{"compound": "As in place of one Sc atom in the top plane of the Sc-terminated ScSi(010) surface", "system": "axes c < a < b, As relaxes off the site", "method": "rev-vdW-DF2", "remark": "metastable, as the impurity lies over 1 eV lower away from the site", "height of As relative to the top atomic plane of the clean surface [Å]": 0.90, "off-center displacement of As [Å]": 1.65, "nearest As–Si separation [Å]": 2.45, "nearest As–Sc separation [Å]": 2.63, "net charge on arsenic (Bader partitioning) [e]": -0.70, "maximum displacement of the host atoms [Å]": 0.21}
{"compound": "As in place of one Co atom in the top plane of the Co/Si-terminated CoSi2(110) surface", "method": "rev-vdW-DF2", "height of As relative to the top atomic plane of the clean surface [Å]": 0.45, "off-center displacement of As [Å]": 0.45, "nearest As–Si separation [Å]": 2.65, "net charge on arsenic (Bader partitioning) [e]": -0.55, "maximum displacement of the host atoms [Å]": 0.36}
{"compound": "As in place of one Ru atom 2.1 Å below the Al/Ru-terminated RuAl(110) surface", "method": "rev-vdW-DF2", "height of As relative to the top atomic plane of the clean surface [Å]": -1.83, "off-center displacement of As [Å]": 0.32, "nearest As–Ru separation [Å]": 2.52, "nearest As–Al separation [Å]": 2.66, "net charge on arsenic (Bader partitioning) [e]": -0.62, "maximum displacement of the host atoms [Å]": 0.51}
{"compound": "As in place of one Si atom in the top plane of the Si-terminated C49-TiSi2(021) surface", "system": "axes a < c < b", "method": "rev-vdW-DF2", "remark": "the real surface would probably be partly covered by its own adatoms", "height of As relative to the top atomic plane of the clean surface [Å]": 0.09, "off-center displacement of As [Å]": 0.10, "nearest As–Si separation [Å]": 2.42, "nearest As–Ti separation [Å]": 2.71, "net charge on arsenic (Bader partitioning) [e]": -0.85, "maximum displacement of the host atoms [Å]": 0.03}
{"compound": "As substituting for one Ti atom at a depth of 4.2 Å in Al-terminated γ-TiAl(110)", "system": "Miller indices refer to the four-atom cell", "method": "rev-vdW-DF2", "height of As relative to the top atomic plane of the clean surface [Å]": -4.17, "off-center displacement of As [Å]": 0.02, "nearest As–Ti separation [Å]": 2.58, "nearest As–Al separation [Å]": 2.88, "net charge on arsenic (Bader partitioning) [e]": -1.37, "maximum displacement of the host atoms [Å]": 0.27}